Computed values

## nickel(II) oxide, isolated sheet, biaxially strained in plane by +1.5%
HSE03 results
remark: doubtful: this k-mesh is coarse for a metal
work function: 4.8 eV

## GaSc3N4 (#215)
DFT (PBEsol) results
remark: without LO-TO splitting
highest phonon wavenumber at q = 0 (without LO–TO splitting): 623 cm^-1

## Zn5S3Te2 (#160)
PET-OMat-S (machine-learned potential) results
K0: 53 GPa

## MnFePtNi (#99), -1.5% isotropic strain within the (100) plane
DFT-LDA results
computed band gap: 0.0 eV

## Co2OS (#187), under an applied pressure of 5 GPa
BLYP results
mean Fermi velocity ⟨vF⟩: 1.808 10⁵ m/s

## CoAgB2 (#38)
DFT (PBEsol) results
electronic DOS in a window of about ±0.2 eV centered on the Fermi energy: 0.425 states/eV per atom
mean Fermi velocity ⟨vF⟩: 2.852 10⁵ m/s

## CrFe2Ni (#99)
r2SCAN meta-GGA results
electronic DOS in a window of about ±0.2 eV centered on the Fermi energy: 0.687 states/eV per atom
mean Fermi velocity ⟨vF⟩: 3.463 10⁵ m/s
spin polarization near the Fermi level: -5.54 %
largest local spin magnetic moment μ_spin: 2.822 Bohr magnetons

## Pt2Al3 (#164), -2.4% isotropic strain within the (0001) plane
MEAM (force field) results
cell volume per atom: 16 Å³/atom

## NbTi (#221)
DFT (PBE) results
cell volume per atom: 17 Å³/atom

## Rb4Pd3Ni3S8 (#5), +2% isotropic strain within the (001) plane
r2SCAN meta-GGA results
remark: doubtful
hole eff. mass (directional harmonic avg.): 2.671 m₀

## In2AlGaSSe3 (#156), uniaxial strain ∥ [1-100]: +0.8%
PBE+D3(BJ) results
me*: 0.14 m₀

## Cu4SnAs (#99)
DFT-LDA results
remark: doubtful: it includes the strain energy of another functional's geometry
ΔEf: 0.0 eV per atom